monoclinic Fr₂Tl₂I₃Br (space group Pm) / r2SCAN meta-GGA / atomic volume: 50.3 Å³ per atom
tetragonal Zr₂AgZn (space group P4/mmm) / DFT (PBEsol) (remark: without LO-TO splitting) / highest phonon wavenumber at q = 0 (without LO–TO splitting): 189 cm⁻¹
tetragonal AgPtCu (space group P4/nmm), with the lattice vectors of CoPtCu / HSE06 hybrid DFT / lowest ω_opt(Γ) (< 0 if imaginary): 76.61 cm⁻¹
tetragonal AgAu₅Sn₂ (space group I4/mmm) / HISS / electronic DOS in a window of about ±0.2 eV centered on the Fermi energy: 0.297 states/eV per atom